Calculated properties

compound	space group	case	functional	N(E) within ~0.2 eV of EF [states/eV per atom]
monoclinic Pt6CdAg3	Pm, #6	(010) plane strained biaxially by +0.75%	mBEEF	0.604